First-principles data

optB86b-vdW on r²SCAN geometries predicts that Zr migration by the vacancy mechanism in TiSi (space group Pnma) (on Ti's site, paired with a vacancy of Ti, axes b < c < a) (remark: not checked against measurements; activation energies built on it missed their lab check) has an energy barrier for migration parallel to [010] of 3.41 eV, an upper bound on the migration barrier for three-dimensional diffusion of 3.89 eV and an E$_{saddle}$,max (solute hops) − E$_{min}$ (solute–vacancy pair) of 3.13 eV.
optB86b-vdW on r²SCAN geometries gives rhodium diffusion by exchange with a vacancy in tungsten carbide (WC) (space group P$\bar{6}$m2, #187) (substituting for C, as a complex with a vacant C site) (remark: not checked against measurements; an upper bound; activation energies built on it missed their lab check) a migration barrier within the (001) plane of 3.68 eV, an upper bound on the migration barrier for three-dimensional diffusion of 5.02 eV and an E$_{saddle}$,max (solute hops) − E$_{min}$ (solute–vacancy pair) of 1.17 eV.
PBEsol on r²SCAN geometries predicts that Ir migration by the interstitial mechanism in VN (space group P-6m2) (remark: not checked against measurements; a lower path may be missing) has an energy barrier for migration parallel to [001] of 0.99 eV, an upper bound on the migration barrier for three-dimensional diffusion of 1.31 eV and a formation energy of the highest transition state for Ir migration, referenced to bulk Ir of 14.48 eV.
RPBE predicts that diffusion of the pair of substitutional Si and a vacancy on Al sites in bulk CsCl-type RhAl (remark: not checked against measurements) has a migration energy barrier of 2.07 eV.
RPBE gives $\mathrm{V_{Ti}}$-mediated $\mathrm{Ni_{Ti}}$ diffusion in hexagonal close-packed titanium (path: the lowest for long-range travel within one plane) an E$_{m}$ of 0.70 eV.
PBEsol on r²SCAN geometries predicts that migration of the cadmium interstitial in zirconium nitride (ZrN) (space group Fm$\bar{3}$m, #225) (remark: not checked against measurements) has a migration energy for three-dimensional diffusion of 2.10 eV, a formation energy of the highest transition state for Cd migration, referenced to bulk Cd of 13.65 eV, an energy of the true interstitial relative to the lowest-energy configuration, in which it occupies a host site of 1.29 eV and an E$_{m}$ for the direct interstitial mechanism, solute never residing on a host site of 0.81 eV.
optB86b-vdW on r²SCAN geometries gives Be migration by the vacancy mechanism in Mo2C (space group Pbcn) (on Mo's site, paired with a vacancy of Mo, axes a < c < b) (remark: not checked against measurements; activation energies built on it missed their lab check) an energy barrier for migration parallel to [001] of 2.34 eV, an upper bound on the migration barrier within the (010) plane of 2.76 eV, an upper bound on the migration barrier for three-dimensional diffusion of 2.91 eV and an E$_{saddle}$,max (solute hops) − E$_{min}$ (solute–vacancy pair) of 1.11 eV.
optB86b-vdW on r²SCAN geometries gives germanium diffusion by exchange with a vacancy in molybdenum phosphide (MoP) (space group P$\bar{6}$m2, #187) (substituting for P, as a complex with a vacant P site) (remark: not checked against measurements; activation energies built on it missed their lab check) a migration barrier within the (001) plane of 1.90 eV, an upper bound on the migration barrier for three-dimensional diffusion of 4.12 eV and an E$_{saddle}$,max (solute hops) − E$_{min}$ (solute–vacancy pair) of 1.79 eV.
r²SCAN predicts that Bi migration by the vacancy mechanism in Os (space group P63/mmc) (on Os's site, paired with a vacancy of Os) (remark: not checked against measurements) has a migration barrier within the (001) plane of 3.56 eV, an upper bound on the migration barrier for three-dimensional diffusion of 3.69 eV, an E$_{saddle}$,max (solute hops) − E$_{min}$ (solute–vacancy pair) of 0.90 eV and a solute–vacancy binding energy (positive = attractive) of 1.31 eV.
PBEsol on r²SCAN geometries gives migration of the rhenium interstitial in rhodium silicide (RhSi) (space group Pnma, #62) (b is the shortest and c the longest lattice vector) (remark: not checked against measurements) an energy barrier for migration parallel to [010] of 1.45 eV, a migration barrier within the (001) plane of 2.58 eV, a migration energy for three-dimensional diffusion of 2.58 eV, a formation energy of the highest transition state for Re migration, referenced to bulk Re of 5.56 eV, an energy of the true interstitial relative to the lowest-energy configuration, in which it occupies a host site of 0.65 eV and an E$_{m}$ for the direct interstitial mechanism, solute never residing on a host site of 0.80 eV.
r²SCAN gives yttrium diffusion by exchange with a vacancy in pentatitanium trisilicide (Ti$_{5}$Si$_{3}$) (space group P6$_{3}$/mcm, #193) (substituting for Ti, as a complex with a vacant Ti site) (remark: not checked against measurements; an upper bound; activation energies built on it missed their lab check) an energy barrier for migration parallel to [001] of 2.91 eV, an upper bound on the migration barrier for three-dimensional diffusion of 4.27 eV and an E$_{saddle}$,max (solute hops) − E$_{min}$ (solute–vacancy pair) of 1.63 eV.
PBEsol on r²SCAN geometries gives iron diffusion by exchange with a vacancy in titanium diboride (TiB$_{2}$) (space group P6/mmm, #191) (substituting for Ti, as a complex with a vacant Ti site) (remark: not checked against measurements; activation energies built on it missed their lab check) a migration barrier within the (001) plane of 5.35 eV, an upper bound on the migration barrier for three-dimensional diffusion of 8.77 eV and an E$_{saddle}$,max (solute hops) − E$_{min}$ (solute–vacancy pair) of 3.15 eV.
r²SCAN gives C migration by the interstitial mechanism in Si2N2O (space group Cmc21) (path: the lowest for long-range travel along one line, charge -2) (remark: not checked against measurements) an E$_{m}$ of 2.19 eV.
optB86b-vdW on r²SCAN geometries predicts that iron diffusion by exchange with a vacancy in niobium nitride (NbN) (space group P$\bar{6}$m2, #187) (substituting for N, as a complex with a vacant N site) (remark: not checked against measurements; activation energies built on it missed their lab check) has a migration barrier within the (001) plane of 3.25 eV, an upper bound on the migration barrier for three-dimensional diffusion of 5.32 eV and an E$_{saddle}$,max (solute hops) − E$_{min}$ (solute–vacancy pair) of 2.10 eV.
RPBE on r²SCAN geometries predicts that tin diffusion by exchange with a vacancy in ditungsten carbide (W$_{2}$C) (space group P$\bar{3}$1m, #162) (substituting for W, as a complex with a vacant W site) (remark: not checked against measurements; activation energies built on it missed their lab check) has a migration barrier within the (001) plane of 3.67 eV, an upper bound on the migration barrier for three-dimensional diffusion of 3.98 eV and an E$_{saddle}$,max (solute hops) − E$_{min}$ (solute–vacancy pair) of 3.67 eV.
HSE06 on r²SCAN geometries predicts that migration of the titanium interstitial in Ta$_{4}$N$_{3}$ (space group I4/mmm, #139) (ordered-vacancy NaCl-type structure) (remark: not checked against measurements; a hybrid on so coarse a k-mesh is unreliable in a metal) has a migration barrier within the (001) plane of 2.86 eV.
optB86b-vdW on r²SCAN geometries gives iridium diffusion by exchange with a vacancy in titanium nitride (TiN) (space group Fm$\bar{3}$m, #225) (substituting for N, as a complex with a vacant N site) (remark: not checked against measurements; activation energies built on it missed their lab check) a migration energy for three-dimensional diffusion of 3.15 eV and an E$_{saddle}$,max (solute hops) − E$_{min}$ (solute–vacancy pair) of 1.23 eV.
GGA-PBEsol predicts that migration of the chromium interstitial in 4H-silicon carbide (path: the lowest for long-range travel within one plane, charge +1) (remark: a change of spin could lower the barrier; not checked against measurements) has an E$_{m}$ of 3.10 eV and a migration volume (positive if pressure raises the barrier) of 8.1 Å^3.
optB86b-vdW on r²SCAN geometries predicts that Ti migration by the interstitial mechanism in Ta5N6 (space group P63/mcm) (remark: not checked against measurements; a lower path may be missing; may be a little too low, as the path may rely on the cell's periodic images) has a migration barrier within the (001) plane of 4.41 eV, an upper bound on the migration barrier for three-dimensional diffusion of 7.81 eV and a formation energy of the highest transition state for Ti migration, referenced to bulk Ti of 3.78 eV.
PBEsol on r²SCAN geometries gives hafnium diffusion by exchange with a vacancy in palladium silicide (Pd$_{2}$Si) (space group P$\bar{6}$2m, #189) (substituting for Pd, as a complex with a vacant Pd site) (remark: not checked against measurements; activation energies built on it missed their lab check) a migration barrier within the (001) plane of 1.60 eV, an upper bound on the migration barrier for three-dimensional diffusion of 2.11 eV and an E$_{saddle}$,max (solute hops) − E$_{min}$ (solute–vacancy pair) of 1.52 eV.
PBEsol on r²SCAN geometries predicts that zinc diffusion by exchange with a vacancy in zirconium diboride (ZrB$_{2}$) (space group P6/mmm, #191) (substituting for Zr, as a complex with a vacant Zr site) (remark: not checked against measurements; activation energies built on it missed their lab check) has a migration barrier within the (001) plane of 4.59 eV, an upper bound on the migration barrier for three-dimensional diffusion of 8.40 eV and an E$_{saddle}$,max (solute hops) − E$_{min}$ (solute–vacancy pair) of 0.13 eV.
PBEsol on r²SCAN geometries gives gold diffusion by exchange with a vacancy in trinickel silicide (Ni$_{3}$Si) (space group Pm$\bar{3}$m, #221) (substituting for Ni, as a complex with a vacant Ni site) (remark: not checked against measurements; an upper bound; activation energies built on it missed their lab check) a migration energy for three-dimensional diffusion of 1.31 eV and an E$_{saddle}$,max (solute hops) − E$_{min}$ (solute–vacancy pair) of 0.67 eV.
GGA-PBEsol predicts that migration of the germanium interstitial in rhombohedral perovskite lanthanum aluminate (path: the lowest for long-range travel, charge 0) (remark: depends on the cell's size; not checked against measurements) has an E$_{m}$ of 2.06 eV.
GGA-PBEsol gives diffusion of the pair of substitutional Sb and a vacancy on Si sites in bulk C11b WSi2 (remark: not checked against measurements) a migration energy barrier of 1.06 eV.
RPBE on r²SCAN geometries predicts that migration of the iridium interstitial in titanium carbide (TiC) (space group Fm$\bar{3}$m, #225) (remark: not checked against measurements) has a migration energy for three-dimensional diffusion of 1.51 eV and a formation energy of the highest transition state for Ir migration, referenced to bulk Ir of 8.82 eV.
r²SCAN predicts that Sc migration by the vacancy mechanism in zinc-blende InP (space group F-43m) (path: the lowest for long-range travel, on In's site, paired with a vacancy of In, charge -3) has an E$_{m}$ of 1.60 eV.
r²SCAN gives migration of the copper interstitial in trimolybdenum silicide (Mo$_{3}$Si) (space group Pm$\bar{3}$n, #223) (remark: not checked against measurements) a migration energy for three-dimensional diffusion of 0.25 eV and a formation energy of the highest transition state for Cu migration, referenced to bulk Cu of 6.29 eV.
GGA-PBEsol predicts that Au migration by the interstitial mechanism in CuAu-I ordered InGaAs2 (space group P-4m2) (an ordered alloy, path: the lowest for long-range travel within one plane, charge +1) (remark: not checked against measurements) has an E$_{m}$ of 0.32 eV.
optB86b-vdW on r²SCAN geometries predicts that lithium diffusion by exchange with a vacancy in Ta$_{2}$AlC (space group P6$_{3}$/mmc, #194) (substituting for Al, as a complex with a vacant Al site) (remark: not checked against measurements; activation energies built on it missed their lab check) has a migration barrier within the (001) plane of 0.81 eV and an E$_{saddle}$,max (solute hops) − E$_{min}$ (solute–vacancy pair) of 0.81 eV.
optB86b-vdW on r²SCAN geometries gives Si migration by the vacancy mechanism in PtAl2 (space group Fm-3m) (on Al's site, paired with a vacancy of Al) (remark: not checked against measurements; activation energies built on it missed their lab check) a migration energy for three-dimensional diffusion of 1.34 eV and an E$_{saddle}$,max (solute hops) − E$_{min}$ (solute–vacancy pair) of 1.34 eV.
optB86b-vdW on r²SCAN geometries predicts that migration of the zinc interstitial in Ti$_{2}$AlC (space group P6$_{3}$/mmc, #194) (remark: not checked against measurements) has a migration barrier within the (001) plane of 0.32 eV, an upper bound on the migration barrier for three-dimensional diffusion of 6.94 eV and a formation energy of the highest transition state for Zn migration, referenced to bulk Zn of 0.80 eV.
PBEsol on r²SCAN geometries gives Sb migration by the vacancy mechanism in NiSi (space group Pnma) (on Si's site, paired with a vacancy of Si, axes b < a < c) (remark: not checked against measurements; an upper bound; activation energies built on it missed their lab check) an energy barrier for migration parallel to [010] of 1.61 eV, an upper bound on the migration barrier for three-dimensional diffusion of 1.92 eV and an E$_{saddle}$,max (solute hops) − E$_{min}$ (solute–vacancy pair) of 0.80 eV.